Crystal; Space group; System; Method; Average Si–O bond length over 2 bonds to the defect Si [Å]
HfO2; Pca21; Si on Hf's site next to Ta on Hf's site, charge -1, C1 symmetry; RPBE at r2SCAN's lattice; 1.795